Calculated properties

| compound | space group | case | method | shortest Sn–Sn distance [Å] | d<sub>min</sub>(Sn–Co) [Å] | d<sub>min</sub>(Sn–Si) [Å] | shortest Co–Co distance [Å] | d<sub>min</sub>(Co–Si) [Å] | shortest Si–Si distance [Å] |
|---|---|---|---|---|---|---|---|---|---|
| CoSi<sub>2</sub> | Fm-3m, #225 | random substitution of silicon by tin, c = 5.8/100 per lattice site, or 9% relative to Si sites only | PBEsol | 2.80 | 2.38 | 2.67 | 3.47 | 2.20 | 2.55 |